{"formula": "Ti4C3N", "sg": "Pm-3m", "xc": "DFT (r2SCAN)", "volume [Å³/atom]": 9.9}
{"formula": "lanthanum lutetium scandium oxide (LaLuSc2O6)", "sg": "P4/mmm", "xc": "SevenNet-0 (machine-learned potential)", "volume [Å³/atom]": 13.2}
{"formula": "ordered Hf0.5Zr0.5NiSi2", "sg": "Pm", "xc": "DFT-LDA", "density of states within about 0.2 eV of the Fermi level [states/eV per atom]": 0.262}
{"formula": "aluminum bismuth oxide (AlBiO3)", "sg": "R-3", "case": "-1.2% biaxial strain in the (0001) plane", "xc": "r2SCAN+D4", "remark": "without LO-TO splitting", "top optical phonon [cm-1]": 760}
{"formula": "hafnium zirconium tantalum silicide (HfZr2TaSi4)", "sg": "Pmmm", "case": "at 3 GPa", "xc": "DFT (PBE)", "density of states within about 0.2 eV of the Fermi level [states/eV per atom]": 0.486}
{"formula": "Fe-Pt compound Fe2Pt3", "sg": "R-3m", "case": "-0.5% biaxial strain in the (0001) plane", "xc": "SevenNet-0 (machine-learned potential)", "volume [Å³/atom]": 13.6}
{"formula": "BaB2ZrO6", "sg": "R-3", "case": "-2% biaxial strain in the (0001) plane", "xc": "HSE06@PBE", "calculated band gap [eV]": 6.84}
{"formula": "GeSi5N8", "sg": "R-3m", "case": "-1.5% biaxial strain in the (0001) plane", "xc": "DFT (PBEsol)", "calculated smallest direct gap [eV]": 2.515}
{"formula": "InCuO", "sg": "Pma2", "case": "at 2 GPa", "xc": "SevenNet-0 (machine-learned potential)", "volume [Å³/atom]": 15.7}
{"formula": "thallium rubidium bismuth iodide (Tl2RbBiI6)", "sg": "Fm-3m", "xc": "SevenNet-0 (machine-learned potential)", "remark": "without LO-TO splitting", "top optical phonon [cm-1]": 127}
{"formula": "1T-TiSe2", "sg": "P-3m1", "case": "-3.6% biaxial strain in the (0001) plane, other dimensions held", "xc": "r2SCAN+rVV10", "density of states within about 0.2 eV of the Fermi level [states/eV per atom]": 0.256, "mean Fermi velocity [10⁵ m/s]": 4.413, "energy relative to the unstrained cell [meV/atom]": 31.12, "mean in-plane stress, positive in tension [GPa]": -6.196}
{"formula": "Cd3HgS4", "sg": "P3m1", "case": "+2% uniaxial strain along [11-20]", "xc": "PBE0@PBE", "calculated band gap [eV]": 2.13}